Formula	Space group	Functional	Remark	Result
Pd2ZrAl	P63/mmc	DFT (r2SCAN)	-	average imaginary part of the interband relative permittivity (800–2500 nm) 20
DySBr	Pmmn	r2SCAN+rVV10	-	hole effective mass along b 0.22 m_e; hole eff. mass (a direction) 1.0 m_e; hole effective mass along c 22 m_e
Zr3La5N8	R-3m	DFT (r2SCAN)	-	C11 297 GPa; C12 93.6 GPa; C13 112 GPa; C33 321 GPa; C44 101 GPa; C14 -6.8 GPa
Au4Sc3	I4/mmm	DFT (r2SCAN)	metallic, and in good metals electrons carry most of the heat	K/G 2.33; compressional wave velocity 3.89 km s⁻¹; transverse wave speed cT 2.03 km s⁻¹; average sound velocity 2.27 km s⁻¹; TD 252 K; minimum lattice thermal conductivity 0.62 W/m-K